Calculated properties

Formula  Symmetry  Case  Functional  Remark  Result
orthorhombic TiTaNbCo₉  Amm2, orthorhombic  V_Co⁰ center (next to 8 Co, 2 Nb and 2 Ta), 24 atoms per supercell  r2SCAN meta-GGA  -  average DOS within approximately ±0.4 eV of the Fermi level 0.695 states/eV per atom; spin polarization near the Fermi level -77.28 %; total spin magnetic moment of the cell 11.81 μ_B; largest atomic spin magnetic moment 1.424 μ_B
Ni2Cu5Al  Pbam  neutral Ni vacancy, 32-atom cell  r2SCAN meta-GGA  -  average displacement of first-nearest-neighbor atoms away from the defect site -0.015 Å; largest host-atom relaxation distance 0.059 Å
orthorhombic Cr₂Pd₃Pt₃  Fmmm, orthorhombic  -  HSE06 hybrid DFT  -  theoretical bandgap energy 0.00 eV
monoclinic TaW₃SSe₇  Cm, monoclinic  V_Se⁰ center (site 3 of 7), 24 atoms per supercell  rVV10  -  average DOS within approximately ±0.4 eV of the Fermi level 0.163 states/eV per atom
Hf4CN3  C2/m  neutral N vacancy (site 4 of 4), 48-atom cell, from the pure elements  r2SCAN meta-GGA  doubtful  defect formation energy 3.31 eV
tetragonal Ti₄MoIr₃  I4/mmm, tetragonal  Ir_Mo⁰ center, 32-atom supercell, referenced to the pure elements  r²SCAN+SOC  doubtful: it includes the strain energy of another functional's geometry  defect formation energy 0.08 eV
hexagonal KTe(112̄0) surface  P6₃/mmc, hexagonal  11.1 Å thick  DFT-LDA  doubtful: it includes the strain energy of another functional's geometry  surface formation energy 0.32 J/m2
Ba2ZnSn  P21/m  (010) surface, 12.0 Å film  HSE06 hybrid DFT  -  electron affinity (EA) 2.45 eV
cubic Ca₂Sn(311) surface  -  11.3 Å thick  DFT (PBEsol)  -  electron work function 3.22 eV
orthorhombic WPt  Amm2, orthorhombic  Pd_Pt center (next to 4 Pt and 8 W), 1/18 substitution  r²SCAN+rVV10  -  substitutional energy 0.56 eV
Au₂Ag₃Zn₆  -  thin film exposing the (001) face, about 10 Å thick, orientation given in the ordered crystal's axes, with platinum in place of the outermost gold  HISS  -  average DOS within approximately ±0.2 eV of the Fermi level 0.266 states/eV per atom
CoNi2Al2  -  (001) film, about 7 Å thick (on the ordered crystal's own axes)  BLYP  -  electron work function 4.51 eV